AM05 run on NiRu in P4/mmm, no. 123 finished: density of states within about 0.2 eV of the Fermi level = 1.349 states/eV per atom, mean Fermi velocity = 3.808 10⁵ m/s
PBEsol run on bcc Ta, (110) facet, 7.0 Å thin film finished: density of states within about 0.2 eV of the Fermi level = 1.308 states/eV per atom